First-principles data

[r2SCAN] Sr2NiIr2 (Immm): magnetization M = 0.00 Bohr magnetons per atom
[strained cells' levels (r2SCAN, without spin-orbit coupling)] K2TeSe3 (P21/c): valence-band deformation potential = 0.7 eV
[r2SCAN] Ti6TlBi (Pm-3), (221) surface: workfunction = 3.73 eV
[Boltzmann equation in r2SCAN+rVV10] ScGeTe4 (Cmc21) (remark: without scattering by electrons; metallic, and in good metals electrons carry most of the heat; the lattice part leaves out scattering by electrons, so may be too high): κph anisotropy ratio (max/min, 300 K, r2SCAN-BTE) = 6.14, κ_lat along the lowest-conductivity axis (T = 300 K, r2SCAN+rVV10) = 0.612 W m-1 K-1, directionally averaged lattice thermal conductivity κL at 300 K from the r2SCAN phonon BTE = 1.85 W m-1 K-1
[r2SCAN] PbSi3O8 (P3221): electron density-of-states effective mass = 1.01 m_0, hole density-of-states effective mass = 9.89 m_0, minimum energy separation to the next conduction band for states near the CBM = 0.41 eV, m*e along the lightest axis = 0.87 m_0, heaviest principal electron mass = 1.23 m_0, abs(Ec↑ − Ec↓) = 0.00 eV
[vdW-DF3-opt2] Ta3Se2 (I4/mmm): enthalpy of formation = -0.51 eV/atom
[r2SCAN] Fe2Ir (I4/mmm): volume = 13.0 Å³/atom
[r2SCAN] Pd4Ag3 (Immm), (110) face: surface energy per unit area = 1.26 J/m2
[r2SCAN+rVV10] 4H-NbSe2 (P-6m2) (remark: the magnetic order is undecided): magnetization M = 0.29 Bohr magnetons per atom
[r2SCAN+U] Sm2MnTiO6 (P21/c) (remark: without scattering by spins): lattice thermal conductivity along the a axis at 300 K from the Boltzmann transport equation with r2SCAN+U = 3.88 W m-1 K-1, κ_lat,b (300 K, BTE, r²SCAN+U) = 3.74 W m-1 K-1, r²SCAN+U Boltzmann transport lattice thermal conductivity κ_lat along [001] at 300 K = 3.64 W m-1 K-1, largest eigenvalue of κ_lat (r2SCAN+U, phonon BTE, T = 300 K) = 4.08 W m-1 K-1, κl,avg (300 K, isotopically pure, BTE, r²SCAN+U) = 3.85 W m-1 K-1
[r2SCAN+rVV10] In4GeS4 (Pa-3): phononic thermal conductivity κph parallel to the crystallographic a axis at 300 K from the BTE at the r2SCAN level = 3.90 W m-1 K-1, b-axis lattice thermal conductivity at 300 K from the Boltzmann transport equation with r2SCAN = 3.90 W m-1 K-1, lattice thermal conductivity κL in the c direction at 300 K from the phonon BTE with the r2SCAN functional = 3.90 W m-1 K-1, mean free path above which phonons carry half of the heat at 300 K (Boltzmann transport, r²SCAN) = 221.2 nm, average LTC at 300 K excluding isotope scattering, from r2SCAN Boltzmann transport calculations = 3.91 W m-1 K-1, Γ_4ph/Γ_total of heat-carrying phonons at 300 K (r2SCAN, BTE) = 6.3 %
[r2SCAN+DMFT at 600 K with J = 0.6 eV and a fixed double counting, paramagnetic, from the conductivity under 0.5 eV] FeCo3Ge (Cmcm), j: 0.6, double counting: fixed, bands: r2scan, kelvin: 600, wavelength: 5000: plasma energy from the DMFT conductivity integrated up to 0.5 eV = 4.19 eV
[r2SCAN] hexagonal GdInO3: mean free path above which phonons carry half of the heat at 300 K (Boltzmann transport, r²SCAN) = 138.1 nm, Γ_4ph/Γ_total of heat-carrying phonons at 300 K (r2SCAN, BTE) = 3.4 %
[r2SCAN] Ba2SrB18 (P4/mmm): enthalpy of formation = -0.51 eV/atom
[HSE06] CaAg2SiSe4 (I222): calculated minimum direct band gap = 1.31 eV
[r2SCAN+U] V4O7 (P-1), gap: HSE06, wavelength: 589, thickness: 100: calculated Kane energy at the minimum direct band gap = 0.00 eV
[r2SCANh] Na2Nb4O11 (R3c) (remark: without LO-TO splitting): highest optical phonon frequency at Γ = 900 cm⁻¹
[r2SCAN] AuTl8 (I4/mmm): magnetization M = 0.00 Bohr magnetons per atom
[r2SCAN] B2 YRh: magnetization M = 0.00 Bohr magnetons per atom
[r2SCAN] Y4CoCu3 (Pmm2) (remark: the magnetic order is undecided): magnetization M = 0.07 Bohr magnetons per atom
[HSE06] CsLaCdTe3 (Cmcm): calculated minimum direct band gap = 2.45 eV, calculated Eg (with SOC) = 2.15 eV
[HSE06] Ca3Sn2N2 (P21/m): ρ = 4.25 g cm⁻³, decomposition energy (negative if stable) = 62 meV per atom
[r2SCAN] Mn3GeC (I4/mcm): modulus of rigidity (G) = 92 GPa, modulus of elasticity = 227 GPa
[r2SCAN] HoZrCo4 (F-43m) (remark: 4f moments left out): maximum on-site magnetic moment = 1.34 μ_B, μ0M = 0.48 T, abs((N_↑ − N_↓)/(N_↑ + N_↓)) at EF = 23 %, energy of the lowest non-ferromagnetic order relative to the ferromagnetic state = 36 meV per magnetic atom
[r2SCAN] Zn2Si2AsP3 (C2): inverse absorption coefficient α⁻¹ at 30.4 nm from time-dependent density functional theory = 72.2 nm, inverse absorption coefficient α⁻¹ at 58.4 nm from time-dependent density functional theory = 31.6 nm, R(30.4 nm) from TDDFT = 0.17 %, R(58.4 nm) from TDDFT = 6.4 %
[perturbation theory (r2SCAN)] Ga2SbP (I-42d): AMSET input high-frequency relative permittivity = 12.1
[r2SCANh] BaCa3Ti4O12 (P4/mmm) (remark: without LO-TO splitting): highest optical phonon frequency at Γ = 867 cm⁻¹
[r2SCAN] ScAsO3 (R3m), (10-11) face (remark: may be polar): surface energy per unit area = 1.73 J/m2
[r2SCAN, for the best-conducting or the mean polarisation] Sc2Co3Si (P63/mmc) (remark: above a zero of ε1 at 1.02 eV that is too damped to count): first plasmon energy Ep (best-conducting or mean polarisation) = 16.48 eV
[r2SCAN, from the elastic constants] Sr2YNbO6 (P21/c): longitudinal sound velocity vl (polycrystalline average) = 6.85 km/s, S-wave velocity VS of the polycrystalline aggregate = 3.81 km/s, Debye temperature (TD) derived from the elastic tensor = 522 K
[r2SCAN+rVV10] MgGa2SiN4 (Pmn21), (110) surface: valence band maximum below the vacuum level = 5.20 eV
[AMSET (r2SCAN's bands fitted to HSE06's, with spin-orbit coupling)] Cu2GaAlO4 (P-3m1), temperature: 300, bands: hse06, carriers: holes, doping: 19: S (AMSET, p = 10¹⁹ cm⁻³, T = 300 K) = 576 μV K⁻¹, maximum p-type power factor at 300 K from AMSET = 77.9 μW/(cm K²), peak thermoelectric power factor (PF) for holes along the most favorable axis calculated with AMSET at 300 K = 106.8 μW/(cm K²), ratio of the maximum p-type power factor along the best axis to the worst-axis power factor at the same carrier concentration (AMSET, 300 K) = 5.2, maximum p-type thermoelectric figure of merit at 300 K (assumed κL) = 1.24